| Compound | Space group | System | Method | Remark | Result |
|---|---|---|---|---|---|
| Co (cobalt metal) | Fm-3m, no. 225 | H_i, ferromagnetic phase, H at its ground-state site, 6 Co in its first shell, H2 gas as the hydrogen source | PBEsol on rescaled RPBE geometries | - | energy of solution ΔE_sol (ZPE not included) -0.09 eV; ZPE-corrected solution energy (ZPE from RPBE) -0.07 eV |
| an extra Ru atom in amorphous AlN | - | charge +4, Fermi level at mid-gap, mean over cells' lowest sites | PBEsol on r²SCAN geometries | not checked against measurements; a learned potential made the glass | incorporation energy with respect to bulk Ru 6.56 eV; solution energy referenced to the isolated Ru atom -1.21 eV |
| an extra Cu atom in fluorosilicate glass (SiOF) with 7% F | - | charge +1, Fermi level at mid-gap, mean over cells' lowest sites | r²SCAN+rVV10 on r²SCAN geometries | not checked against measurements; the glass is a bond-switching model | incorporation energy with respect to bulk Cu 2.06 eV; solution energy referenced to the isolated Cu atom -2.07 eV |
| amorphous Si3N4 | - | one Ne atom, at one cell's lowest site, centred 2.35 Å from the nearest atom of the undisturbed glass, closest contact Ne to N 2.45 Å | r²SCAN on r²SCAN+rVV10 geometries | not checked against measurements; a learned potential made the glass | binding energy of the dissolved species in the host (free gas as zero, negative if bound) 0.68 eV |
| RuAl (ruthenium monoaluminide) | Pm-3m, no. 221 | Ag_Al | PBEsol on r²SCAN geometries | not checked against measurements | heat of solution of silver (references: bulk Ag and bulk Al) 3.25 eV |
| an extra In atom in hydrogenated amorphous silicon, with 10% H | - | charge +3, Fermi level at mid-gap, mean over cells' lowest sites | r²SCAN+rVV10 on r²SCAN geometries | not checked against measurements; a learned potential made the glass; charge or spin leaves the guest in some cells | incorporation energy with respect to bulk In 1.56 eV; solution energy referenced to the isolated In atom -1.09 eV |
| single interstitial Sb atom in a-Al2O3 | - | charge +1, Fermi level at the gap centre, ⟨lowest-energy site⟩ averaged over the simulation cells | HSE06 on r²SCAN geometries | not checked against measurements; a learned potential made the glass | solution energy referenced to the isolated Sb atom 0.12 eV |
| W (wolfram) | Im-3m, no. 229 | F_i, energetically favored site, fluorine surrounded by 4 W, supplied by HF decomposition giving off H2 | DFT-r2SCAN | not checked against measurements | energy of solution ΔE_sol (ZPE not included) 5.70 eV; E_sol (with ZPE) 5.68 eV |